crystal  symmetry  system  method  cell length a [Å]  length of lattice vector c [Å]  average of the 14 shortest interatomic distances from the doping site [Å]  volume change per atom [%]
Mg2Pd4In3  P-3m1  Ni substituting for Pd (14-fold site), 1 in 16  r2SCAN  4.548  8.729  3.015  -0.453